With SOGGA, we obtain for the (110) surface of cubic UCo in I213 (8.8 Å film) a net spin moment of 0.22 μB per atom.